| compound | symmetry | system | functional | result |
|---|---|---|---|---|
| monoclinic CaMnS2O8 | C2/m, no. 12 | - | r²SCAN+rVV10 | net magnetic moment 0.4 μB per atom |
| tetragonal BeHg3S4 | I-42m, no. 121 | (001)-plane biaxial strain: +1% | r²SCAN+D3(BJ)-ATM | calculated band gap 0.8 eV |